{"compound": "reaction Rh(EtCp)(chd)* → Rh(cyclo[C(CHCH3)CHCHCHCH])(chd)* + H* on Rh(111) precovered with 5.7 NH per nm²", "system": "1.57 nm² cell, chd: 1,3-cyclohexadiene", "method": "optB88-vdW//rev-vdW-DF2", "remark": "the same calculation in rev-vdW-DF2 missed its lab check on clean surfaces' barriers; the barrier may be too high, as the path starts above the reactants' lowest state; it binds differently on the clean surface", "transition-state energy relative to that on the clean surface, both referenced to the gas phase [eV]": 1.34}
{"compound": "conversion of adsorbed (CH3)2NNH2 to adsorbed CH3N(CH2)NH2 plus adsorbed hydrogen on Ru(0001) covered beforehand by 1.3 hfac per nm²", "system": "1.59 nm² cell, hfac: hexafluoroacetylacetonate", "method": "r2SCAN+rVV10//rev-vdW-DF2", "remark": "the same calculation in rev-vdW-DF2 missed its lab check on clean surfaces' barriers; the clean surface's cell may differ in width", "transition-state energy relative to that on the clean surface, both referenced to the gas phase [eV]": -0.62}
{"compound": "reaction Ir(C2H4)2(acac)* → Ir(C2H4)2* + acac* on Ir(211) precovered with 2.2 Si per nm²", "system": "1.82 nm² cell, acac: acetylacetonate", "method": "r2SCAN+rVV10//rev-vdW-DF2", "remark": "the same calculation in rev-vdW-DF2 missed its lab check on clean surfaces' barriers; the clean surface's value is doubtful; it binds differently on the clean surface", "transition-state energy relative to that on the clean surface, both referenced to the gas phase [eV]": 0.03}
{"compound": "reaction Mo(CH2CHCH2)Cp(CO)2* + O* → Mo(cyclo[CCHCHCHCH])(CH2CHCH2)(CO)2* + OH* on Mo(110) precovered with 9.1 O per nm²", "system": "supercell area of 1.75 nm²", "method": "rev-vdW-DF2", "remark": "this method missed its lab check on clean surfaces' barriers; the clean surface's cell may differ in width", "transition-state energy relative to that on the clean surface, both referenced to the gas phase [eV]": 2.50}